[r2SCAN meta-GGA] ScGe3 (Cmcm), dilute Ga impurity: E_sol(Ga) = -0.05 eV, solution enthalpy ΔH_sol of Ga at the solid solubility limit = 0.04 eV, change in crystal volume on incorporating a single gallium impurity = 0.9 Å³, enthalpy of solution at saturation relative to that from the pure element = 0.09 eV